First-principles data

When KBa2SrTi2Ta2O12 (P-4m2) is calculated with r2SCAN, the bulk modulus is 184 GPa.
We ran r²SCAN+rVV10 on the (100) surface of CsHg2Cl5 (P21/m) and found that its surface energy is 0.22 J/m².
When Fe8Co3Ni (P-3m1) is calculated with r2SCAN, the shear modulus is 96 GPa and the Young's modulus is 247 GPa.
When the (110) surface plane of Fe3Ni (P4/mmm, No. 123) is calculated with r2SCAN, the work function is 4.69 eV.